DFT results

rSCAN predicts that Mg4Pd3In (P4/mmm) has a computed E_gap of 0.00 eV.